DFT results

Compound; Space group; experimental value; Functional; Remark; Result
KHgScTe3; No. 160; -; r²SCAN+rVV10; -; atomic volume 33.0 Å³/atom
tetragonal TlS; No. 140; formation enthalpy -52.72 kJ/mol, or -0.2732 eV/atom (298 K); HSEsol; -; E_form -0.26 eV atom⁻¹
HfNiBe; No. 129; -; r²SCAN; -; E_form -0.36 eV atom⁻¹
Tb3Ta2B10; No. 191; -; GGA-PBE; 4f moments left out; net magnetic moment μ 0.00 μB per atom